- LaYPd4 [F-43m]: DFT (r2SCAN) reflectance (450 nm) 53 %, reflectance (550 nm) 53 %, reflectance (633 nm) 58 %, reflectance (650 nm) 61 %
- ScNbRh6 [P-6m2]: DFT (r2SCAN) reflectance (450 nm) 64 %, reflectance (550 nm) 64 %, reflectance (633 nm) 59 %, reflectance (650 nm) 58 %